formula  symmetry  case  functional  remark  result
net deposition reaction IrF6 (g) + 8 Al(CH3)2Cl (g) -> IrAl (s) + 4 Al(CH3)Cl2 (g) + 3 Al(CH3)F2 (g) + 9 CH3 (g)  -  -  ωB97M(2) with measured sublimation enthalpies and rev-vdW-DF2's formation energy of the solid  the same calculation in ωB97M-V missed its lab check  ΔH_298K for the reaction -0.65 eV
dissociative electron attachment to gas-phase Y(NH2)3 forming NH2⁻ and Y(NH2)2  -  -  PBE0-D3(BJ)//ωB97X-D3(BJ)  not checked against measurements  thermodynamic energy threshold E_thr at 0 K 3.48 eV
tantalum mononitride (TaN)  P-6m2  freestanding 1.88 nm thick membrane with (0001) surface orientation, made, 13 atomic layers, both faces Ta-terminated  PBEsol + non-self-consistent spin-orbit coupling on rescaled r²SCAN geometries  functionals differ widely on its moments  electronic density of states at the Fermi energy, N(E_F) 0.245 states/(eV atom)
N_O in amorphous In-Ga-Zn-O (In:Ga:Zn = 2:2:1)  -  at an O site originally bonded to Ga at 1.83 Å, Zn at 1.99 Å, In at 2.18 Å  HSE  a learned potential made the glass; not checked against measurements, and a related check on crystals missed; a single hole may be bound too weakly; one site in one model  trap depth E_c − E_t (1+/0) 0.85 eV; trap depth E_c − E_t (0/1-) 0.73 eV; trap level E_t − E_v (1+/0) 1.57 eV; trap level E_t − E_v (0/1-) 1.68 eV
H-passivated Si(100)-2×1 with each dimer atom bonded to one H  -  reaction MoCl5 → MoCl4* + Cl* (opening one of the surface's Si-Si bonds), 1.18 nm² cell  rev-vdW-DF2//r²SCAN+rVV10  r2SCAN+rVV10 missed its lab check on barriers; a lower path may exist  activation energy from the adsorbed state 1.18 eV; ΔE_TS (vs. separated reactants) 0.46 eV
amorphous ternary oxide containing indium and gallium in a mole ratio of 1 to 2  -  O atom (bonded to 1 In and 2 Ga; 3.18 Å from the defect) at an O vacancy (charge 0; the missing O was bonded to 1 In and 2 Ga; nearest metals Ga at 1.6 Å, Ga at 1.8 Å, In at 2.2 Å, Ga at 3.2 Å and Ga at 3.5 Å)  LAK on r²SCAN geometries  such values missed their lab check; a learned potential made the glass  C_Q(¹⁷O) 5.93 MHz
gas-phase reaction AsCl2(NiPr2) → AsCl2 + NiPr2  -  -  r²SCAN-D4//PBE0-D3(BJ)  not checked against measurements  BDE at 298 K 221.4 kJ/mol
N at the Σ3 (112)[1-10] symmetric tilt grain boundary in fcc Ir  -  one solute atom per 0.72 nm²  RPBE  the same calculation in r2SCAN missed its lab check  segregation energy at the most stable site, relative to an interstitial site in bulk Ir (negative = favorable segregation) -0.59 eV
reaction P2* → 2 P* on Al-terminated γ-TiAl(110)  -  -  RPBE//rev-vdW-DF2  -  forward activation barrier from the adsorbed reactant 0.51 eV
bare amorphous Al2O3  -  reaction Al* + ZrCl4(g) → [1 Zr in Al's place, with 1 Cl adsorbed]* + AlCl3(g) at a top Al atom (originally bonded to 3 O), 1.11 nm² cell  RPBE//r²SCAN+rVV10  not checked against measurements; one patch of a glass that a learned potential made  reaction energy of the conversion -0.10 eV
gaseous Hacac  -  name: acetylacetone (enol)  CCSD(T)//ωB97X-D3(BJ)  -  vertical ionisation energy (VIE) 9.17 eV; adiabatic ionization energy (AIE) 8.80 eV
zinc-blende GeSi  -  interstitial gold atom (Au_i)  r²SCAN  the spin is unsure; a lower state may be missing  N_unpaired (q = +1) 0.0; N_unpaired (q = 0) 1; Au site-projected magnetic moment inside the PAW augmentation sphere, defect charge 0 0.13 μB
the gas-phase dissociative ionization e⁻ + AlHFCl → AlHCl⁺ + F + 2 e⁻  -  -  r²SCAN-D4//ωB97X-D3(BJ)  not checked against measurements  thermodynamic energy threshold E_thr at 0 K 14.17 eV
CF2C(O)CHC(CF)O(ads) → CC(O)CHC(CF2)O(ads) + F(ads) on the Cu(111) surface  -  -  rev-vdW-DF2  this method missed its lab check  forward activation barrier from the adsorbed reactant 0.65 eV
N2 adsorbed on Rh(111)  -  -  rev-vdW-DF2  -  minimum bond length from adsorbed-species nitrogen to surface rhodium 1.93 angstrom; r(N–N) within the adsorbate 1.12 angstrom
a shorted capacitor of wurtzite Al0.67Sc0.33N (0001) between Ti-ended TiN(111) electrodes  -  8 cation planes thick, ordered alloy with zigzag chains of the rarer cation, rock-salt TiN strained to fit the film, single domain, with 1/3 N added for each outermost cation at its top interface, polarized away from the top interface, at the interface that the polarization points away from  r²SCAN+rVV10  not checked against measurements; the electrode is strained by up to 5.6%; an interface reacted  areal density of Sc(film)–Ti(electrode) contacts 14.5 per nm²; minimum d(Sc–Ti) across the interface (film Sc, electrode Ti) 2.94 angstrom; average length of interfacial contacts between Sc atoms of the film and Ti atoms of the electrode 3.26 angstrom
gas-phase reaction SiH3OC(CF3)(CHC(CF3)(O)) → SiH2OC(CF3)(CHC(CF3)(O)) + H  -  -  a collision-limit estimate on ωB97M(2)//PBE0-D3(BJ) with Lindemann falloff  not checked against measurements  log10 of the upper limit to the rate constant in s⁻¹ at 300 °C in 100 Pa of N2 -0.2
gaseous Si(OH)2(OMe)2⁺  -  doublet, cation of: dihydroxydimethoxysilane  ωB97X-D3(BJ)  -  stockholder (Hirshfeld) charge on Si 0.66 e; Hirshfeld charge per hydroxo ligand -0.05 e; minimum Hirshfeld charge of any OMe ligand 0.04 e; maximum Hirshfeld group charge q(OMe) of an individual methoxo ligand 0.41 e; Hirshfeld spin population on the Si atom 0.01; Hirshfeld spin population on each OH ligand 0.01
gas-phase dissociative ionization e⁻ + Ru(CO)4(NCMe) → Ru(CO)3(NCMe)⁺ + CO + 2 e⁻  -  NCMe: acetonitrile  B2GP-PLYP-D3(BJ)//ωB97X-D3(BJ)  not checked against measurements  thermodynamic energy threshold E_thr at 0 K 8.07 eV
gaseous TaCl4(O2CH)  -  name: tetrachloro(formato)tantalum  binary-encounter-Bethe (BEB) theory on Hartree-Fock orbitals with an ωB97M-V threshold  not checked against measurements; Hartree-Fock's electronic state may differ from DFT's  total electron-impact ionization cross section Q_ion(100 eV) 18.6 Å²; total electron-impact ionization cross section Q_ion(200 eV) 15.1 Å²; total electron-impact ionization cross section Q_ion(500 eV) 9.01 Å²; total electron-impact ionization cross section Q_ion(1000 eV) 5.50 Å²
NiF2 adsorbed on the (010) surface of NiSi with mixed Ni/Si termination (lattice parameters b < a < c)  -  -  RPBE//rev-vdW-DF2  the same calculation in rev-vdW-DF2 missed its lab check on binding energies; some starts fell apart, so it may be short-lived  ΔG of adsorption at 200 °C and a pressure of 10 Pa, harmonic adsorbate model -1.05 eV; ΔG of adsorption at 300 °C and a pressure of 10 Pa, harmonic adsorbate model -0.80 eV; ΔG of adsorption at 400 °C and a pressure of 10 Pa, harmonic adsorbate model -0.54 eV
dissociation of adsorbed CH3CCH3 into adsorbed CH3CCH2 and H on the N/Ti-terminated TiN(100) surface  -  -  rev-vdW-DF2  not checked against measurements  reaction energy with each species adsorbed separately 0.41 eV
an SnS-type monolayer of SnTe  -  at +4% biaxial strain, relaxed from a polar start  r²SCAN+rVV10  not checked against measurements  shortest Sn-Te bond distance (Sn coordination number 5) 2.89 angstrom; longest Sn–Te contact around Sn in 5-fold coordination 3.65 angstrom
monoclinic ZrO2  P21/c  As on Zr's site, charge -2, spin 1/2, about C1 symmetry, nucleus: As with 2 O at 1.84 to 1.85 Å, part of the defect and with the most spin  PBEsol on HSE06 geometries  this charge is never the stable one; the isotropic part lacks core polarization; in a test radical the isotropic part was over 25% off the all-electron value  A_iso(⁷⁵As) -95.1 MHz; axial hyperfine interaction parameter b for ⁷⁵As (where A∥ = a + 2b) 237 MHz
cubic yttrium(III) oxide  -  interstitial palladium atom (Pd_i)  HSE  -  d_min(Pd–O), q = -3 2.46 angstrom
adsorbed HCN on Al/Sc-terminated Al3Sc(111)  -  -  RPBE//rev-vdW-DF2  the same calculation in rev-vdW-DF2 missed its lab check on binding energies  ΔG of adsorption at 200 °C and a pressure of 10 Pa, harmonic adsorbate model 0.33 eV; ΔG of adsorption at 300 °C and a pressure of 10 Pa, harmonic adsorbate model 0.58 eV; ΔG of adsorption at 400 °C and a pressure of 10 Pa, harmonic adsorbate model 0.84 eV
C2H2(ads) on Al-terminated CuAl2(001), θ phase  -  -  detailed balance with unit sticking on rev-vdW-DF2  this method missed its lab check on binding energies  log10 of the desorption rate constant in s⁻¹ at 200 °C -6.4; log10 of the desorption rate constant in s⁻¹ at 300 °C -2.4; log10 of the desorption rate constant in s⁻¹ at 400 °C 0.4
homogeneous gas-phase protolytic reaction between SiH2Cl2 and N2H4 producing SiHCl2NHNH2 and H2  -  -  ωB97X-D3(BJ)  -  length of the newly formed Si–N bond in the first product 1.70 angstrom; Mayer's bond order for the new silicon-nitrogen bond in the first-listed product 1.25; first product's Hirshfeld charge on silicon 0.38 e; length of the hydrogen–hydrogen bond formed in the second reaction product 0.76 angstrom; Mayer bond order of the newly formed hydrogen–hydrogen bond in the second product 1.00
HCl adsorbed on α-quartz SiO2(10-10) with 7.6 vicinal silanols per nm²  -  coverage 0.76 per nm², intact  CCSD(T)-corrected RPA+rSE//r²SCAN+rVV10  not checked against measurements  energy of adsorption, negative when adsorption is favorable -0.29 eV
a Si dangling bond (backed by two Si and one O) with P in place of the Si near the interface of HfO2 on Si(001)  -  0.5 Å into the Si from interface 1, the upper (001) face of Si against HfO2  HSE  one site in one model; not checked against measurements  passivation reaction energy (negative if exothermic) exchanging atoms with black P and Si (Fermi level at mid-gap of Si) -0.31 eV
sinoite (disilicon dinitride oxide)  -  gadolinium replacing silicon (GdSi)  r²SCAN with HSE06 band edges  this method missed its lab check  max. stable charge state q 3 e; minimum stable charge q_min -1 e
electron-impact ion-pair formation of La⁺ and H⁻ from gas-phase LaH  -  -  PBE0-D3(BJ)//ωB97X-D3(BJ)  not checked against measurements; an atom's spin-orbit lowering may be too small  thermodynamic energy threshold E_thr at 0 K 7.52 eV